compound  space group  system  functional  result
SrS3  Aea2  (011) surface, ending in S over 2 S  r2SCAN+rVV10  work function 4.7 eV
SiSeS  P2₁/c  P substitutional on Si (P(Si)), in the growth environment that most promotes this defect  r2SCAN+rVV10 with HSE06 band edges  formation energy with Fermi level in mid gap 0.99 eV
Ru₃Ti₂As₂  R3m  (011̄2) surface, top layer As, then As and 2 Ru  r2SCAN  work function 5.1 eV
perovskite lanthanum indium oxide  -  (110) surface, top layer O (out of LaO), then a half layer of O, La (out of LaO) and O, from the bulk band edges  HSE06  electron affinity 2.5 eV
InBiBa₂Se₅  Cmc2₁  Pb substitutional on Bi (Pb(Bi)), in the growth environment that most promotes this defect  r2SCAN+rVV10 with HSE06 band edges  formation energy with Fermi level at valence band top (charge -1) 0.93 eV
Ti₃.₅V₀.₅O₇  P1  randomly mixed alloy  r2SCAN+U  energy of formation -3.2 eV/atom
magnesium metaborate  C2/c  (110) surface, top layer O, then B  r2SCAN  surface energy 0.7 J/m2
C₇H₁₄Ag₂N₄S₂  P1̄  (001) surface, top layer N, then AgC, from the bulk band edges  r2SCAN+rVV10  ionization energy 6.4 eV